DFT results

Cd2MnI5Cl [Cm], +3% uniaxial strain along [100] / DFT-LDA / maximum atom-resolved spin moment 4.509 μ_B / E_strain 3.774 meV/atom / uniaxial tensile stress (negative in compression) 1.345 GPa